amorphous InGaZnO4 with a low mass density of 5.24 g cm⁻³, Ga atom (bonded to 5 O; 3.96 Å from the defect) at an O vacancy (charge 0; the missing O was bonded to 1 In, 1 Ga and 1 Zn; nearest metals Ga at 1.5 Å, In at 1.9 Å, Zn at 3.0 Å, Zn at 3.4 Å and Zn at 3.7 Å); LAK on r2SCAN geometries (remark: such values missed their lab check; a learned potential made the glass); ⁷¹Ga quadrupole coupling C_Q (eQV_zz/h) -21.1 MHz
amorphous multicomponent oxide with In, Ga and Zn cations in a mole ratio of 1:1:4, Ga atom (bonded to 4 O; 3.14 Å from the defect) at an O vacancy holding two H (charge +2; as one H on metal and a hydroxyl; the missing O was bonded to 1 In and 3 Zn; nearest metals Zn at 1.9 Å, Zn at 2.0 Å, Zn at 2.4 Å, In at 2.6 Å and Ga at 3.1 Å); r2SCAN meta-GGA (remark: such values missed their lab check; a learned potential made the glass); ⁷¹Ga quadrupole coupling C_Q (eQV_zz/h) 10.2 MHz; quadrupole asymmetry parameter η 0.39
amorphous indium gallium oxide with an atomic In:Ga ratio of 1:1, Ga atom (bonded to 5 O; to 4 O without the defect; 2.54 Å from the defect) at interstitial H (charge -1; as a hydroxyl; nearest metals Ga at 2.5 Å, In at 2.7 Å, Ga at 2.8 Å, In at 3.1 Å and Ga at 3.3 Å); r2SCAN meta-GGA (remark: such values missed their lab check; a learned potential made the glass; it may ionize in a larger cell; metals trap two of the electrons, and in HSE06 such forms are almost never as stable as charge +1; includes a lasting rearrangement of the glass); ⁷¹Ga quadrupole coupling C_Q (eQV_zz/h) -16.5 MHz; quadrupole asymmetry parameter η 0.63
amorphous Ga2O3, Ga atom (bonded to 5 O; 3.99 Å from the defect) at interstitial H (charge -1; as H on metal; nearest metals Ga at 1.6 Å, Ga at 2.5 Å, Ga at 2.6 Å, Ga at 2.8 Å and Ga at 3.7 Å); r2SCAN meta-GGA (remark: such values missed their lab check; a learned potential made the glass; usually not the lowest form at this charge; includes a lasting rearrangement of the glass); ⁷¹Ga quadrupole coupling C_Q (eQV_zz/h) -11.5 MHz; quadrupole asymmetry parameter η 0.80
amorphous multicomponent oxide with In, Ga and Zn cations in a mole ratio of 1:2:1, Ga atom (bonded to 5 O; to 4 O without the defect; 2.45 Å from the defect) at interstitial H (charge +1; as a hydroxyl; nearest metals Ga at 2.4 Å, Ga at 2.4 Å, Ga at 2.7 Å, Ga at 2.8 Å and Ga at 3.2 Å); HSE06 on r2SCAN geometries (remark: such values missed their lab check; a learned potential made the glass; includes a lasting rearrangement of the glass); ⁷¹Ga quadrupole coupling C_Q (eQV_zz/h) -14.8 MHz
amorphous multicomponent oxide with In, Ga and Zn cations in a mole ratio of 2:2:1, Ga atom (bonded to 4 O; 3.86 Å from the defect) at interstitial H (charge -1; as a hydroxyl; nearest metals Ga at 2.4 Å, In at 2.6 Å, In at 2.7 Å, In at 3.2 Å and In at 3.2 Å); LAK on r2SCAN geometries (remark: such values missed their lab check; a learned potential made the glass; metals trap two of the electrons, and in HSE06 such forms are almost never as stable as charge +1; includes a lasting rearrangement of the glass); ⁷¹Ga quadrupole coupling C_Q (eQV_zz/h) -15.8 MHz
amorphous In-Ga oxide (In:Ga = 3:1), Ga atom (bonded to 5 O; 2.27 Å from the defect) at interstitial H (charge -1; as H on metal; nearest metals In at 1.7 Å, Ga at 2.3 Å, In at 3.0 Å, Ga at 3.2 Å and Ga at 3.2 Å); LAK on r2SCAN geometries (remark: such values missed their lab check; a learned potential made the glass; the structure isn't a minimum in HSE06; usually not the lowest form at this charge; includes a lasting rearrangement of the glass); ⁷¹Ga quadrupole coupling C_Q (eQV_zz/h) -11.0 MHz
amorphous In-Ga oxide (In:Ga = 1:2), Ga atom (bonded to 4 O; 2.44 Å from the defect) at interstitial H (charge +1; as a hydroxyl; nearest metals Ga at 2.4 Å, In at 2.5 Å, Ga at 2.6 Å, In at 2.7 Å and Ga at 2.8 Å); r2SCAN meta-GGA (remark: such values missed their lab check; a learned potential made the glass); ⁷¹Ga quadrupole coupling C_Q (eQV_zz/h) -7.8 MHz; quadrupole asymmetry parameter η 0.37
amorphous In-Ga oxide (In:Ga = 2:1), Ga atom (bonded to 4 O at 1.81 to 1.91 Å) (the higher in coupling of 2 such), defect-free, quenched sample 1; r2SCAN with semicore states (remark: such values missed their lab check; a learned potential made the glass); ⁷¹Ga quadrupole coupling C_Q (eQV_zz/h) 21.6 MHz
amorphous In-Ga-Zn oxide (In:Ga:Zn = 1:3:2), Ga atom (bonded to 4 O at 1.87 Å), defect-free, quenched sample 7; r2SCAN meta-GGA (remark: such values missed their lab check; a learned potential made the glass); ⁷¹Ga quadrupole coupling C_Q (eQV_zz/h) 34.8 MHz; quadrupole asymmetry parameter η 0.03
amorphous multicomponent oxide with In, Ga and Zn cations in a mole ratio of 10:1:1, Ga atom (bonded to 4 O; 3.64 Å from the defect) at interstitial H (charge +1; as a hydroxyl; nearest metals In at 2.5 Å, In at 2.7 Å, Zn at 2.7 Å, In at 2.9 Å and In at 3.1 Å); r2SCAN meta-GGA (remark: such values missed their lab check; a learned potential made the glass; the sign means little, as η is near 1); ⁷¹Ga quadrupole coupling C_Q (eQV_zz/h) -13.9 MHz; quadrupole asymmetry parameter η 0.96
amorphous gallium zinc oxide with an atomic Ga:Zn ratio of 5:1, Ga atom (bonded to 5 O at 1.89 to 1.97 Å) (the higher in coupling of 2 such), defect-free, quenched sample 1; LAK on r2SCAN geometries (remark: such values missed their lab check; a learned potential made the glass); ⁷¹Ga quadrupole coupling C_Q (eQV_zz/h) 13.6 MHz